Computed values

rhombohedral TiSn₃O₈ (R3̄) by PBEsol+U (remark: doubtful: it includes the strain energy of another functional's geometry) → alloy formation enthalpy from the Pa3̄ parent compounds SnO₂ and TiO₂ 5.067 meV/atom
rhombohedral Ti₃SnO₈ (R3̄) by rigid-ion Morse (force field) (remark: doubtful: the cell and its end members may not have kept one structure) → alloy formation enthalpy from the Pa3̄ parent compounds SnO₂ and TiO₂ -17.53 meV/atom
monoclinic TiSnO₄ (P2₁/c) by hybrid DFT (HSE06) (remark: doubtful: it includes the strain energy of another functional's geometry) → alloy formation enthalpy from the Pa3̄ parent compounds SnO₂ and TiO₂ 6.322 meV/atom